amorphous oxide with a metal composition of In:Ga:Zn = 1:3:6, O atom (bonded to 1 Ga and 3 Zn; 2.76 Å from the defect) at an O vacancy holding one H (charge -1; as H on metal; the missing O was bonded to 1 In, 1 Ga and 2 Zn; nearest metals Zn at 1.6 Å, Zn at 1.8 Å, Ga at 2.2 Å, In at 2.3 Å and Zn at 2.6 Å)
functional: HSE06 on r²SCAN geometries
remark: such values missed their lab check; a learned potential made the glass; it may ionize in a larger cell; metals trap two of the electrons, and in HSE06 such forms are almost never as stable as charge +1
¹⁷O quadrupolar coupling constant C_Q: -3.32 MHz

amorphous In-Zn oxide (In:Zn = 1:1), O atom (bonded to 1 In and 2 Zn; 3.64 Å from the defect) at an O vacancy holding one H (charge +1; as H on metal; the missing O was bonded to 1 In and 2 Zn; nearest metals Zn at 1.7 Å, Zn at 1.9 Å, In at 2.2 Å, Zn at 3.3 Å and Zn at 3.5 Å)
functional: DFT-r2SCAN
remark: not checked against measurements; a learned potential made the glass; without the cell's charged background, about 0.2 eV higher per unit of positive charge; with the core hole its sign may differ
ΔEB(O 1s, initial state) with respect to the pristine-film O average: -0.30 eV
O 1s binding energy shift in the initial-state approximation, relative to the same atom without the defect: 0.10 eV

individual Au adatom at the Rh(111) B-step with triangular microfacets
functional: DFT-PBEsol
d(Rh)_min at the bottom of the step: 2.68 Å
Bader charge at the step's foot: -0.21 e
size of the Hirshfeld local spin moment at the step foot: 0.00 μ_B

GeSe2 with an amorphous structure, one Kr atom
functional: r²SCAN+rVV10
remark: not checked against measurements; a learned potential made the glass; in some cells counted from a lower form of the glass
E(host + gas) − E(host) − E(free gas) at the most stable site (median of 5 cells): -0.18 eV
incorporation energy with zero-point correction at the most stable site (from the free gas, negative if exothermic, median over 5 cells): -0.17 eV

ZnO, Pt at the Zn position, spin state with total moment 2 μB for defect charge +2 and 1 μB for defect charge +1
functional: DFT-HSE06
remark: the spin is unsure; such values missed their lab check
Franck–Condon relaxation energy in charge state +2 after a vertical transition from charge state +1: 0.82 eV
Huang–Rhys factor in charge state +2, starting from the geometry of charge state +1: 51
effective phonon energy ħΩ in charge state +2, along the +2/+1 configuration coordinate: 13 meV
Franck–Condon relaxation energy in charge state +1 after a vertical transition from charge state +2: 1.05 eV
Huang–Rhys factor in charge state +1, starting from the geometry of charge state +2: 48
effective phonon energy ħΩ in charge state +1, along the +2/+1 configuration coordinate: 19 meV

bare monoclinic ZrO2(001), ordered monolayer of the amine C12H27N (R-NH2 → RNH2*, R = dodecyl), 2.48 molecules per nm², 2 per cell
functional: rev-vdW-DF2
remark: this kind of calculation missed its lab check; includes a rearrangement of the surface
film thickness from the topmost atom of the uncoated substrate to the topmost atom of the monolayer, ignoring hydrogen: 8.5 Å

amorphous In-Ga-Zn oxide (In:Ga:Zn = 1:3:2), O atom (bonded to 1 In and 2 Ga; 2.81 Å from the defect) at an O vacancy holding one H (charge +1; as H on metal; the missing O was bonded to 3 Ga; nearest metals Ga at 1.8 Å, Ga at 1.8 Å, Ga at 3.3 Å, Ga at 3.4 Å and Ga at 3.4 Å)
functional: HSE06 on r²SCAN geometries
remark: such values missed their lab check; a learned potential made the glass
¹⁷O quadrupolar coupling constant C_Q: 5.48 MHz

HfSiO4 [I4_1/amd], B at the Si position adjacent to an O monovacancy, charge 0, spin 1/2, about Cs symmetry, nucleus: Hf with 7 O at 2.10 to 2.29 Å, 3.61 Å from the atom with the most spin
functional: PBEsol on HSE06 geometries
integrated spin magnetization in the atom's Voronoi volume: 0.259 electrons

SrTiO3 with an amorphous structure, reaction Ti-O + HCl → Ti-Cl + H-O of one molecule with one Ti-O bond, at one 1.8 Å bond of the attacked TiO5 unit, selected for low transition-state energy, the leaving O bound to 2 Ti and 1 Sr at 95° and 143° from the bond
functional: PBE0-D3(BJ) on r²SCAN+rVV10 geometries
remark: the same calculation in r2SCAN+rVV10 missed its lab check on reaction energies; a learned potential made the glass; other bonds change too; the search is unsure in glasses with a metal; the molecule falls apart with no barrier; the attacked bond doesn't fully break
E(product) − E(empty glass) − E(free molecule): -1.48 eV

bare rutile GeO2(110), recoil ejection of Ge from the surface, kick along the outward normal to the Ge atom, which has 5 Ge-O bonds to the surface and lies 1.48 Å below the highest atom, 1.07 nm² cell at 0 K, one trajectory after a recoil of 15.68 eV
functional: r²SCAN molecular dynamics
potential energy change at 8.43 fs: 1.76 eV
potential energy change at 17.68 fs: 3.64 eV
potential energy change at 25.95 fs: 4.73 eV
potential energy change at 36.53 fs: 5.90 eV
potential energy change at 48.42 fs: 7.96 eV
potential energy change at 60.22 fs: 10.10 eV

wurtzite AlN doped with O (6.25% of anion sites), charge-compensated by cation vacancies (2.08% of cation sites), (0001) film at 0% biaxial strain, Al47N45O3 cell, uniform polarization reversal through the layered hexagonal structure
functional: DFT-PBEsol
ferroelectric polarization Ps along c, half of the total reversal 2P_s: 129.5 μC cm⁻²

amorphous gallium zinc oxide with an atomic Ga:Zn ratio of 1:1, O atom (bonded to 2 Ga and 1 Zn at 1.84 to 2.01 Å), quenched, defect-free, sample ID 6
functional: DFT-r2SCAN
remark: such values missed their lab check; a learned potential made the glass
¹⁷O quadrupolar coupling constant C_Q: 5.68 MHz
η (EFG): 0.49

uncoated AlN(10-10) substrate, ordered monolayer of the phosphonic acid C12H27O3P (R-PO(OH)2 → RPO3H* + H*, R = dodecyl, H* on a surface anion), grafting density 3.24 molecules/nm², 1 per simulation cell
functional: optB88-vdW on rev-vdW-DF2 geometries
remark: not checked against measurements; protons moved, so the layer isn't quite the equation's product
energy change per molecule on reaction of the gas with the uncoated surface (negative if energy is released): -7.97 eV

amorphous indium zinc oxide with an atomic In:Zn ratio of 5:1, O atom (bonded to 4 In; 2.62 Å from the defect) at interstitial H (charge -1; as H on metal; nearest metals In at 1.9 Å, In at 2.0 Å, In at 2.8 Å, Zn at 3.0 Å and In at 3.2 Å)
functional: LAK on r²SCAN geometries
remark: such values missed their lab check; a learned potential made the glass; usually not the lowest form at this charge; includes a lasting rearrangement of the glass
¹⁷O quadrupolar coupling constant C_Q: 2.53 MHz

MgO, B at the Mg position adjacent to B at the Mg position, q = 0
functional: DFT-r2SCAN
remark: such values missed their lab check
ΔEB(O 1s) relative to the perfect crystal (initial state, mean of 2 atoms 1.6 Å from the defect centre): 0.52 eV
ΔEB(O 1s) relative to the perfect crystal (initial state, mean of 2 atoms 2.2 Å from the defect centre): 1.04 eV
ΔEB(O 1s) relative to the perfect crystal (initial state, mean of 2 atoms 2.8 Å from the defect centre): 1.01 eV
ΔEB(O 1s) relative to the perfect crystal (initial state, mean of 2 atoms 3.0 Å from the defect centre): -0.80 eV
ΔEB(O 1s) relative to the perfect crystal (initial state, mean of 2 atoms 3.9 Å from the defect centre): -0.86 eV

β-Ga2O3 [C2/m], Ca at the Ga position adjacent to a Ga monovacancy, occupying the Ga(4 O, mean 1.84 Å) and Ga(6 O, mean 2.00 Å) sites, net magnetization 2 μB in charge state +2 and 1 μB in charge state +1, metastable configuration in charge states +2 and +1
functional: DD-r²SCAN
remark: one charge is never the lowest (negative U); the same atoms are lower as another defect; may be a broken-symmetry spin state; the host also self-traps holes; from an extrapolated curve; such barriers missed their lab check, and real ones can be far lower
classical activation energy for hole capture at charge +1, from the CC diagram: 0.03 eV
activation barrier for capture of a hole at charge +1, Marcus model: 0.04 eV

amorphous In-Ga-Zn oxide (In:Ga:Zn = 10:1:1), O atom (bonded to 3 In; 3.57 Å from the defect) at an O vacancy holding one H (charge +1; as H on metal; the missing O was bonded to 2 In and 1 Ga; nearest metals In at 1.8 Å, In at 2.2 Å, Ga at 2.8 Å, In at 3.2 Å and In at 3.6 Å)
functional: LAK on r²SCAN geometries
remark: such values missed their lab check; a learned potential made the glass
¹⁷O quadrupolar coupling constant C_Q: 4.59 MHz

cubic Sc2O3 [Ia-3], Sc monovacancy, 6-coordinate Sc site, mean Sc–O bond length 2.12 Å, spin-only moments 1 μB (charge 0) and 0 μB (charge -1)
functional: HISS
remark: one charge is never the lowest (negative U); this method missed its lab check
acceptor level (-1/0) above Ev: 2.52 eV
acceptor level (-1/0) below Ec: 4.14 eV

HfO2 [Pca2_1], F at the O position adjacent to F at the O position, charge +1, spin 1/2, on the O site with 3 Hf at a mean 2.10 Å and the O site with 3 Hf at a mean 2.10 Å, about C1 symmetry, nucleus: F with 3 Hf at 2.14 to 2.31 Å, part of the defect, 2.31 Å from the atom with the most spin
functional: DFT-HSE06
remark: this charge is never the stable one; the electron may be partly the host's own; in a test radical the isotropic part was over 25% off the all-electron value
principal fluorine-19 hyperfine coupling closest to zero: 150 MHz
¹⁹F hyperfine A-tensor eigenvalue with the second-largest absolute value: 151 MHz
¹⁹F principal hyperfine coupling constant (largest in magnitude): 249 MHz
core-polarisation correction to a_iso(¹⁹F): -17.9 MHz

the reaction Mo(Cp)* → Mo* + (Cp)* on Mo/Si-terminated tetragonal MoSi2(110)
functional: r²SCAN+rVV10//rev-vdW-DF2
remark: this method puts whole depositions too far uphill
ΔE of reaction with adsorbates at infinite separation: 1.94 eV

a bilayer of HfSSe (Se-Hf-S from the bottom) on HfS2 in AbC AcB stacking, sites lettered from the bottom, anions in capitals, strained to a common lattice
functional: optB86b-vdW
remark: not checked against measurements
Ev vs. top-surface vacuum level: -5.790 eV
conduction band edge with respect to the vacuum level above the slab: -5.220 eV

cubic BAs, H at an interstitial site, spin state with total moment 0 μB for defect charge +1 and 1 μB for defect charge 0
functional: DFT-HSE06
remark: such barriers missed their lab check, and real ones can be far lower
activation barrier for capture of an electron at charge +1, Marcus model: 0.80 eV
classical activation energy for hole capture at charge 0, from the CC diagram: 1.02 eV
activation barrier for capture of a hole at charge 0, Marcus model: 0.13 eV

otherwise H-covered Ge(001)-2×1, reaction Si3H8(g) → Si2H5* + SiH3* (dissociative adsorption; Si2H5 goes to the Ge atom and SiH3 to the Sn atom) at neighbouring atoms of two dimers in one row (bare Ge and bare Sn), 2.56 nm² cell
functional: transition-state theory on HSE06-D3(BJ)//r²SCAN+rVV10
remark: r2SCAN+rVV10 missed its lab check on barriers; a lower path may exist
log10(rate/s⁻¹) per free site from the gas at 1 Torr, 300 °C: 1.8
log10(rate/s⁻¹) per free site from the gas at 1 Torr, 400 °C: 1.5
log10(rate/s⁻¹) per free site from the gas at 1 Torr, 500 °C: 1.3
log₁₀ of the first-order rate constant for reaction from the adsorbed state, in s⁻¹, at 300 °C: 6.8
log₁₀ of the first-order rate constant for reaction from the adsorbed state, in s⁻¹, at 400 °C: 7.5
log₁₀ of the first-order rate constant for reaction from the adsorbed state, in s⁻¹, at 500 °C: 8.1

Cl-doped Zn2SnO4 (P4122), 6.25% Cl_O, 3.1×10²¹ cm⁻³, periodic array of neutral dopants, site beside 3 Zn and 1 Sn, at the undoped r2SCAN lattice, no spin-orbit coupling
functional: TASK on r²SCAN geometries
remark: not checked against measurements
EF − EC (undoped host with the same number of electrons in jellium): 1.843 eV

InP [F-43m], As on In's site at the In core of the 30° Shockley partial, Burgers vector 1/6⟨112⟩, line along ⟨110⟩, glide plane (111), core structure: glide set, with its core atoms paired along the line, one defect per 16.7 Å of line
functional: DFT-r2SCAN
remark: this method missed its lab check in Si; includes the potential of a charged line, which depends on the cell
binding energy to the dislocation (positive = attractive) at a Fermi level 0.56 eV above the VBM: 1.75 eV
binding energy to the dislocation (positive = attractive) at a Fermi level 1.01 eV above the VBM: 1.11 eV

the reaction Ru(cymene)(chd)* → Ru(cyclo[C(CH(CH2)(CH3))CHCHC(CH3)CHCH])(chd)* + H* on Ru(10-15) precovered with 5.9 O per nm², 1.69 nm² cell, chd: 1,3-cyclohexadiene, cymene: p-cymene
functional: harmonic transition-state theory on optB88-vdW//rev-vdW-DF2
remark: the same calculation in rev-vdW-DF2 missed its lab check on clean surfaces' barriers; the layer rearranges into a higher form than its reference, and a lower one may exist; the search may have missed a lower arrangement of the layer; may be too fast, as any rise to the separated fragments isn't counted
log10 of the probability of reaction per impinging gas molecule at 300 °C, provided the layer does not block it: 0.0

bare GaAs (110) substrate, C atom (bonded to H and 2 C; one of 5 alike) of intact adsorbed aniline, at a coverage of 0.74/nm²
functional: HSE06 ΔSCF on r²SCAN+rVV10 geometries
remark: not checked against measurements; less sure, as electrons probably drifted into a level that the hole pulls down
C 1s XPS binding-energy shift w.r.t. C bonded to H and 2 C in gas-phase benzenamine, averaged over 5 such atoms: 0.00 eV

InMe3 adsorbed on β-Si3N4(0001) with 6.0 Cl and 6.0 NH per nm², 0.67 intact molecules per nm²
functional: ωB97M-V//r²SCAN+rVV10
remark: not checked against measurements; at best metastable, as a reacted form is lower in r2SCAN+rVV10
E_slab+ads − E_slab − E_ads,free: -0.49 eV

alpha-quartz SiO2 [P3_221], Zr at the Si position adjacent to an O monovacancy, spin-polarized, total moment 0 μB at charge state +2 and 1 μB at charge state +1, not the lowest-energy structure but a metastable one at charge state +1
functional: DFT-r2SCAN
remark: it has rearranged away from the named sites; one charge is never the lowest (negative U); an unsure charge correction
mass-weighted displacement ΔQ between charge states +2 and +1: 17.45 amu^½ Å
maximum ionic displacement between the +2 and +1 charge states: 1.75 Å

α-Al2O3 [R-3c], interstitial Co, charge +2, spin 3/2, about Ci symmetry, nucleus: Al with 6 O at 1.83 to 2.03 Å, 3.7 Å from the atom with the most spin, mean of 2 alike
functional: DFT-HSE06
quadrupole coupling constant CQ(²⁷Al): 2.68 MHz
quadrupole asymmetry parameter: 0.85
integrated spin magnetization in the atom's Voronoi volume: 0.002 electrons
site-projected net spin of p character (PAW sphere): 0.001 electrons

zincblende Si0.5Ge0.5, B at the Si position adjacent to Sb at the Si position, ordered alloy phase, net charge 0
functional: DFT-r2SCAN
remark: such values missed their lab check; one k-point can split like atoms by about 0.3 eV
ΔEB(Ge 2p) w.r.t. perfect bulk (initial-state approx., 1 atom, 1.4 Å from defect center): 0.24 eV
ΔEB(Ge 2p) relative to the perfect crystal (initial state, mean of 2 atoms 2.9 Å from the defect centre): -0.07 eV
ΔEB(Ge 2p) relative to the perfect crystal (initial state, mean of 2 atoms 3.3 Å from the defect centre): 0.29 eV
ΔEB(Ge 2p) w.r.t. perfect bulk (initial-state approx., 1 atom, 3.9 Å from defect center): -0.12 eV
ΔEB(Si 2p) relative to the perfect crystal (initial state, mean of 2 atoms 4.3 Å from the defect centre): -0.08 eV
ΔEB(Ge 2p) w.r.t. perfect bulk (initial-state approx., 1 atom, 4.4 Å from defect center): 0.36 eV

bare NiAl(110) slab, recoil ejection of Ni from the surface, outward normal kick of 6.227 eV, Ni site with 4 Ni-Ni and 6 Ni-Al bonds to the surface, 0.17 Å down from the uppermost atom, 0.92 nm² surface cell at 0 K, one trajectory
functional: r²SCAN molecular dynamics
potential energy change at 13.19 fs: 0.71 eV
potential energy change at 24.08 fs: 1.44 eV
potential energy change at 38.38 fs: 2.28 eV
potential energy change at 51.74 fs: 3.19 eV
potential energy change at 71.09 fs: 4.38 eV
potential energy change at 94.34 fs: 5.18 eV